Computed values

* low-density amorphous InGaZnO4 (5.24 g/cm³), Zn atom (with a share of the trapped electrons; neighbours O at 2.02, 2.03 and 2.07 Å; nearest metal Ga at 2.63 Å; 1.59 Å from the defect) at an O vacancy holding one H (charge -1; as H on metal; the missing O was bonded to 1 Ga and 2 Zn; nearest metals Zn at 1.3 Å, Zn at 1.6 Å, Ga at 1.7 Å, In at 3.1 Å and Zn at 3.5 Å): DFT-r2SCAN (remark: a learned potential made the glass; metals trap two of the electrons, and in HSE06 such forms are almost never as stable as charge +1) increase in s-electron count within the atomic sphere relative to the same atom without the defect 0.05
* amorphous mixed oxide of indium, gallium and zinc in the atomic proportions 2:1:2, In atom (with a share of the trapped electrons; neighbours O at 2.19, 2.29, 2.36 and 2.45 Å; nearest metal Zn at 2.55 Å; 2.69 Å from the defect) at interstitial H (charge -1; as a hydroxyl; nearest metals Zn at 2.5 Å, In at 2.7 Å, Ga at 2.7 Å, Ga at 2.9 Å and Ga at 3.0 Å): DFT-r2SCAN (remark: a learned potential made the glass; it may ionize in a larger cell; metals trap two of the electrons, and in HSE06 such forms are almost never as stable as charge +1; includes a lasting rearrangement of the glass) increase in s-electron count within the atomic sphere relative to the same atom without the defect 0.23
* amorphous Ga-Zn-O with Ga:Zn = 1:5, Ga atom (with a share of the trapped electrons; neighbours O at 1.89, 1.90 and 1.96 Å; nearest metal Zn at 2.52 Å; 1.57 Å from the defect) at an O vacancy (charge 0; the missing O was bonded to 1 Ga and 2 Zn; nearest metals Ga at 1.6 Å, Zn at 1.7 Å, Zn at 2.4 Å, Zn at 2.8 Å and Zn at 2.8 Å): DFT-r2SCAN (remark: a learned potential made the glass) increase in s-electron count within the atomic sphere relative to the same atom without the defect 0.12
* amorphous In-Ga-O with In:Ga = 3:1, Ga atom (with a share of the trapped electrons; neighbours O at 1.82, 1.88 and 2.00 Å; H at 1.55 Å; nearest metal Ga at 2.76 Å; 1.55 Å from the defect) at an O vacancy holding one H (charge -1; as H on metal; the missing O was bonded to 1 In and 2 Ga; nearest metals Ga at 1.7 Å, Ga at 1.9 Å, In at 2.0 Å, In at 3.2 Å and Ga at 3.2 Å): DFT-r2SCAN (remark: a learned potential made the glass; it may ionize in a larger cell; metals trap two of the electrons, and in HSE06 such forms are almost never as stable as charge +1) increase in s-electron count within the atomic sphere relative to the same atom without the defect 0.07